GaAl3BAs5(11-20) [R3m, #160], 7.8 Å thick film
functional: HSEsol
theoretical E_g (direct): 1.699 eV

InGaSSe [R3m]
functional: r²SCAN+D3(BJ)
ΔE_f: -0.70 eV per atom

TiCoSi [C2/m, #12]
functional: GGA-PBEsol
density of states N(E) averaged over approximately E_F ± 0.4 eV: 0.697 states/eV per atom

BaZn2Ga6 [P4/mmm], Ge substituting for Ga (10-fold site), 1 in 24
functional: PET-OMAD-S (machine-learned potential)
substitution energy: 0.31 eV

Hf4NiSi [I422, #97], Vac_Si^{×} center, 24-atom supercell, elemental reference states
functional: r²SCAN
E_form: 3.60 eV

PdPtIn2 [P4/mmm, #123]
functional: r²SCAN
density of states N(E) averaged over approximately E_F ± 0.4 eV: 0.315 states/eV per atom
alloy formation enthalpy from the Pm-3m parent compounds PdIn and PtIn: -8.605 meV/atom

alpha-CTa2 [P-3m1, #164], Vac_C^{×} center, 27-atom supercell
functional: r²SCAN
mean outward relaxation of the nearest neighbours around the defect: 0.039 angstrom
largest atomic shift in the host crystal: 0.039 angstrom

Pb5S3Se2 [C2/m], (110) surface, 8.0 Å film
functional: GGA-PBEsol
theoretical band gap: 0.91 eV

ZrFe3Ge2 [P63/mmc], neutral Fe interstitial, 36-atom cell, from the pure elements
functional: mBEEF
remark: doubtful: it includes the strain energy of another functional's geometry
E_form: 0.00 eV

Mg2Y3Au3In [Amm2], (010) surface, 19.5 Å film
functional: r²SCAN
density of states N(E) averaged over approximately E_F ± 0.2 eV: 0.758 states/eV per atom

Pt2Sn3 [P63/mmc, #194], Lu_Sn center (10-fold site), x_Lu = 4.17%
functional: r²SCAN+SOC
density of states N(E) averaged over approximately E_F ± 0.4 eV: 0.308 states/eV per atom

WC-type ZrSe(11-20), 21.2 Å thick film
functional: LDA
work function Φ: 3.76 eV